zinc-blende GaAs (F-43m), Be on Ga's site next to a vacancy of As, net spin 1 μB at charge +1 and 0 μB at charge 0, in a metastable form at charge +1 and 0 by DD-r²SCAN (remark: one charge is never the lowest (negative U); one vibration describes it poorly; such values missed their lab check) => effective phonon energy ħΩ in charge state +1, along the +1/0 configuration coordinate 9 meV, electron–phonon coupling strength (Huang–Rhys factor) in charge state 0, from the geometry of charge state +1 57, effective phonon energy ħΩ in charge state 0, along the +1/0 configuration coordinate 13 meV, full width at half maximum of the emission band at 0 K for electron capture at charge +1 0.14 eV